Computed values

With B2GP-PLYP-D3(BJ)//ωB97X-D3(BJ), we obtain for the gas-phase ion-pair formation e⁻ + InH2(SiMe3) → InH2⁻ + SiMe3⁺ + e⁻ (remark: not checked against measurements) a thermochemical onset at 0 K of 7.55 eV.
Calculations on the cleavage of NH* to H* + N* on Mo(110) predosed to a coverage of 12.5 NH/nm² (in-plane cell area 1.12 nm²) with optB88-vdW//rev-vdW-DF2 (remark: the same calculation in rev-vdW-DF2 missed its lab check on clean surfaces' barriers) yield a reverse activation barrier from the separately adsorbed products of 1.58 eV and a coverage-induced shift of the transition-state energy from its clean-surface value, both relative to the gas phase of 1.12 eV.